Calculated properties

A phosphorus atom occupying a nitrogen lattice site in aluminum nitride (AlN) (charge 0, atom: P with 4 Al at 2.18 to 2.22 Å, part of the defect) was studied in HSE06 ΔSCF on r2SCAN geometries (remark: such values missed their lab check, which had only other elements), where its P 2p core-level binding energy shift relative to substitutional P on the Al site in charge state +2 equals -7.66 eV.
A Ga atom (neighbours O at 1.78, 1.84 and 1.89 Å; H at 1.71 Å; nearest metal Zn at 2.98 Å; 1.71 Å from the defect) at an O vacancy holding one H (charge -1; as H on metal; the missing O was bonded to 1 In and 2 Ga; nearest metals Ga at 1.9 Å, In at 2.0 Å, Ga at 2.7 Å, Zn at 3.1 Å and Zn at 3.3 Å) in amorphous In-Ga-Zn oxide (In:Ga:Zn = 2:1:1) was studied in r²SCAN (remark: not checked against measurements; a learned potential made the glass; it may ionize in a larger cell; metals trap two of the electrons, and in HSE06 such forms are almost never as stable as charge +1; without the cell's charged background, about 0.2 eV higher per unit of positive charge; with the core hole its sign may differ), where its ΔEB(Ga 1s, initial state) with respect to the pristine-film Ga average equals 0.43 eV and its initial-state chemical shift of the Ga 1s XPS binding energy from the same atom's defect-free value equals 0.41 eV.
rutile TiO₂ ((001) film at +2% biaxial strain, space group I-4, the ideal rutile cell's axes a ≤ b, single domain at 0 K and fixed strain) was studied in DFT-LDA (remark: the same calculation in r2SCAN+rVV10 missed its lab check; its symmetry isn't settled; undoped rutile TiO2 comes out much too soft), where its effective dielectric constant perpendicular to the film plane over a ±1 MV/cm field range equals 397, its out-of-plane induced polarization at 1 MV/cm equals 35.08 μC cm⁻² and its stored energy density at an out-of-plane field of 1 MV/cm equals 14.96 J/cm³.
the surface reaction CH₃CHC(O)CHCHC_ads → CH₂CHC(O)CHCHC_ads + H_ads on single-crystal Rh(211) was studied in r2SCAN+rVV10//rev-vdW-DF2 (remark: not checked against measurements; the slab's lower magnetic state isn't used), where its reaction energy for separately adsorbed reactants and products equals -0.47 eV.
the gas-phase dissociation RhCp(NMe3) → Rh(NMe3) + Cp was studied in PBE0-D3(BJ)//ωB97X-D3(BJ) (remark: not checked against measurements), where its bond dissociation energy at 0 K equals 3.45 eV.
Within r2SCAN+rVV10, polar orthorhombic (Pca21) HfO2 with La on 6.25% of the cation sites, Sc on 6.25% of the cation sites and compensating vacancies on 3.12% of the O sites (stress-free, one quasi-random Hf28La2Sc2O62 cell) (remark: not checked against measurements) is found to have a unit-cell parameter a of 5.249 angstrom, a lattice parameter b of 5.035 angstrom and a c of 5.094 angstrom.
Randomly distributed Rh vacancies in rhodium silicide (RhSi) (No. 62) (3.0 per 100 lattice sites, or 6% of the Rh sites) was studied in r2SCAN on PBEsol geometries, where its DOS at EF equals 0.30 states/(eV atom).
the homogeneous gas reaction CrO₂Cl₂ + NH₃ → CrO(NH₂)(OH)Cl₂ (addition route) was studied in transition-state theory with Eckart tunneling on PW6B95-D3(BJ)//ωB97X-D3(BJ) (remark: not checked against measurements; may be far slower at low pressure), where its log10 rate constant (cm3 molecule-1 s-1, 100 °C, high-P limit) equals -33.0, its log10 rate constant (cm3 molecule-1 s-1, 200 °C, high-P limit) equals -28.9, its log10 rate constant (cm3 molecule-1 s-1, 300 °C, high-P limit) equals -26.2 and its log10 rate constant (cm3 molecule-1 s-1, 400 °C, high-P limit) equals -24.2.
Within rev-vdW-DF2, Al(N(CH3)2)(Me-amd) adsorbed on Al/Co-terminated CoAl(110) (Me-amd: N,N'-dimethylacetamidinate) (remark: this method missed its lab check) is found to have a formation energy referenced to solid Al and gas-phase CH₄, NH₃ and H₂ of 2.64 eV.
Within r²SCAN, the nitrogen–vacancy centre in carbon (C) (No. 227) (in its lowest form at each charge) is found to have a trace of the relaxation volume tensor for q = -1, EF at the VBM of 0.0 Å3, a relaxation volume of the defect with charge -1, electron chemical potential at the CBM of -0.9 Å3, a dΔE_f/dε for (001) in-plane biaxial strain (positive in tension), q = -1, εF = 0 at the VBM of 2 meV/%, a minimum ∂E_form/∂ε over orientations, uniaxial tension along [110] with lateral relaxation, charge state -1, Fermi level at Ev of -40 meV/% and a strain coefficient of the formation energy (tension positive) for uniaxial loading along [110] with free lateral relaxation, most positive over orientations, charge -1, Fermi level at EV of 41 meV/%.
Within rev-vdW-DF2//r2SCAN+rVV10, HfCp2Cl2 adsorbed on hydroxylated α-Al2O3(0001), with 15.3 bridging OH per nm² (coverage 0.73 per nm², intact) (remark: not checked against measurements) is found to have an E_ads (negative for stable adsorption) of -0.86 eV.
the gas-phase reaction InHMe2 → InHMe + Me was studied in ωB97M(2)//PBE0-D3(BJ) (remark: not checked against measurements), where its bond dissociation enthalpy, ΔH_298 equals 272.0 kJ mol⁻¹.
one Ag atom on free-standing monolayer 1H-MoS2 with two S vacancies, one in each face and as close as they can be, at 6% biaxial tension (where it lands, in a periodic sheet of 79 atoms) was studied in HSE06+rVV10 on r2SCAN+rVV10 geometries, where its HOMO energy referenced to vacuum at the atom-bearing face equals -5.95 eV and its energy of the lowest unoccupied state referenced to the atom-side vacuum level equals -5.11 eV.
gaseous La(SiH3)3 (name: tris(silyl)lanthanum) was studied in B2GP-PLYP-D3(BJ)//ωB97X-D3(BJ) (remark: not checked against measurements), where its vertical ionization potential equals 7.98 eV, its adiabatic ionisation potential (AIP) for forming the rearranged cation equals 5.76 eV, its vertical electron affinity EA_v equals 1.44 eV, its EA_ad equals 1.64 eV and its vertical electron detachment energy of the anion equals 1.71 eV.
Within r2SCAN+rVV10, the ligand transfer F* + SiCl2(CH3)2 → Cl* + SiFCl(CH3)2, which hands Cl to a top Al atom (originally bonded to 5 F) on α-AlF₃(011̄2) at the pentacoordinated surface site (1.92 nm² cell) is found to have a Cl-Al separation at the saddle point (bond formed in the reaction) of 2.84 angstrom, a Si-F separation at the saddle point (bond formed in the reaction) of 2.41 angstrom, a Si-Cl separation at the saddle point (bond broken in the reaction) of 2.14 angstrom and a lower limit of the imaginary vibrational frequency at the transition state of 56 cm^-1.
Zn on Si's site next to interstitial C in diamond cubic Si (Fd-3m) (charge -1, spin 1/2, about C2v symmetry, nucleus: Si with 4 Si at 2.36 to 2.37 Å, 4.99 Å from the atom with the most spin, mean of 4 alike) was studied in PBEsol on HSE06 geometries (remark: a lower, rearranged state exists; the isotropic part lacks core polarization), where its isotropic hyperfine constant a(²⁹Si) equals -13.3 MHz and its ²⁹Si dipolar hyperfine coupling T (A∥ = a_iso + 2T) equals -0.30 MHz.